DFT results

| Compound | Symmetry | Method | Result |
|---|---|---|---|
| tetragonal CoPd<sub>2</sub> | I4/mmm, #139 | r2SCAN | crystal density 10.90 g/cm3; formation energy with respect to competing phases -9 meV atom⁻¹; cohesive energy per atom 4.32 eV atom⁻¹; density of states at the Fermi level 0.68 per eV per atom |
| cubic NiSiP | F-43m, #216 | r2SCAN | crystal density 4.78 g/cm3; formation energy with respect to competing phases 286 meV atom⁻¹; cohesive energy per atom 4.36 eV atom⁻¹; density of states at the Fermi level 0.51 per eV per atom |
| Mn2Fe2BAs2 | I4/m | r2SCAN | crystal density 7.19 g/cm3; formation energy with respect to competing phases 138 meV atom⁻¹; cohesive energy per atom 4.18 eV atom⁻¹; density of states at the Fermi level 0.35 per eV per atom |
| tetragonal BeCN<sub>2</sub> | I-42d, #122 | r2SCAN | crystal density 2.16 g/cm3; formation energy with respect to competing phases 61 meV atom⁻¹; cohesive energy per atom 5.78 eV atom⁻¹ |